Simulation summary

## *BOH → *OH + *B over Mo(321)
RPBE//rev-vdW-DF2 results
remark: not checked against measurements
ΔrE for separately adsorbed species: -0.34 eV

## clean AlAs (110), reaction Bi (adatom) + As (top layer) → Bi (top layer) + As (adatom) (an adatom's exchange into the top layer), A = 1.36 nm² per surface cell
HSE06-D3(BJ)//r²SCAN+rVV10 results
remark: not checked against measurements
ΔrE: 0.94 eV

## the reaction RuH(PF2)(PF3)* → RuH(PF3)* + PF2* on Ru(0001)
RPBE//rev-vdW-DF2 results
remark: this method puts whole depositions too far uphill; a bond is so stretched that an adsorbate may be little more than its pieces; a ligand is bound by another atom than usual
ΔrE for separately adsorbed species: 0.15 eV

## clean W(110), reaction Hf(OtBu)4 → C16H35HfO4* + H* (by C-H scission; Hf(OtBu)4 = tetrakis(tert-butoxo)hafnium) at a full inhibitor layer of 3-hexyne (bound by hexyne → C6H9* + ½ H2; 3.4 per nm²), less one molecule per cell,, A = 1.48 nm² per cell
rev-vdW-DF2//r²SCAN+rVV10 results
remark: not checked against measurements
energy of the adsorbed products relative to the separated reactants: -0.76 eV